Calculated properties

We ran CCSD(T)//ωB97X-D3(BJ) on the gas-phase dissociative ionization e⁻ + GeMe2(OMe)2 → GeMe2(OMe)⁺ + OCH3 + 2 e⁻ (remark: not checked against measurements) and found that its thermochemical threshold energy at 0 K is 10.51 eV.
We ran B2GP-PLYP-D3(BJ)//ωB97X-D3(BJ) on the gas-phase ion-pair formation e⁻ + MnCp(CO)(PF3) → MnCp(PF3)⁻ + CO⁺ + e⁻ (remark: not checked against measurements; a ground state's spin is unsure; spin-contaminated) and found that its thermochemical threshold energy at 0 K is 14.99 eV.